Simulation summary

1. RuO₄ on GaN(0001), top Ga atoms three-quarters OH-terminated and one-quarter H₂O-terminated, associative (non-dissociative) adsorption at 0.95 nm⁻²: r2SCAN+rVV10 (remark: the slab has an unscreened polarization field; the surface is metastable, as it has a lower form) shortest hydrogen bond (O-H···O, from the surface's H to the acceptor) 2.11 Å, largest change in Ru-O bond length on adsorption 0.006 Å